Calculated properties

At the r²SCAN level, otavite (cadmium carbonate) shows an average electron effective mass of 0.58 m0.
At the GFN1-xTB (tight binding) level, cubic BAs [F-43m] shows an average electron effective mass of 0.35 m0.
According to GGA-PBEsol, Li2GeN2 [I4/mmm] has an average electron effective mass of 0.42 m0.
At the GGA-PBEsol level, germanium carbide [R-3m] (uniaxial strain ∥ [0001]: -1.2%) shows an average electron effective mass of 0.31 m0.
At the GGA-PBEsol level, lanthanum scandate [P-6m2] shows an average electron effective mass of 0.52 m0.
According to PBE+D3(BJ), CdH2O2 [P-3m1] has an average electron effective mass of 0.31 m0.
As measured, unstrained CdTe (zincblende, F-43m) has an electron mass of 0.1 m_e. According to GGA-PBEsol, zinc blende cadmium telluride (+3% axial strain along [001] at fixed cross-section) has an average electron effective mass of 0.05 m0.
According to PW91, the beryllium zinc sulfide BeZnS2 [P-4m2] (uniaxial strain ∥ [100]: +1%) (remark: doubtful) has an average electron effective mass of 0.41 m0.
At the WC level, cesium auride [Pm-3m] (+2.4% (110) biaxial strain, out-of-plane dimension fixed) (remark: doubtful) shows an average electron effective mass of 0.22 m0.
At the r²SCAN level, NaCl-type barium sulfide (-1.5% isotropic strain within the (111) plane) shows an average electron effective mass of 0.44 m0.
According to r²SCAN, lithium fluoride [Fm-3m] (uniaxial strain ∥ [001]: +0.5%) has an average electron effective mass of 0.88 m0.
At the r²SCAN level, ordered AlAs0.5Sb0.5 [P-4m2] shows an average electron effective mass of 0.19 m0.
According to PBE+D3(BJ), ordered AlP0.5As0.5 [P-4m2] has an average electron effective mass of 0.29 m0.
As measured, unstrained CdF2 (Fm-3m) has an electron mass of 0.4 m_e. According to LDA, cubic cadmium fluoride (+0.8% isotropic strain within the (001) plane) has an average electron effective mass of 0.36 m0.
According to GGA-PBE, Na2Te [Fm-3m] (at 2 GPa) has an average electron effective mass of 0.22 m0.
According to SCAN, the scandium yttrium nitride ScYN2 [P4/nmm] (remark: doubtful) has an average electron effective mass of 0.23 m0.